DFT results

crystal & space group & theory & remark & result \\
\hline
AlAs4GaIn2 & P2/m & DFT (PBEsol) & - & ΔEf -0.04 eV per atom \\
AlCo2Ge2 & P-3m1 & HSE06 hybrid DFT & without LO-TO splitting & highest Γ-point phonon frequency 358 cm-1 \\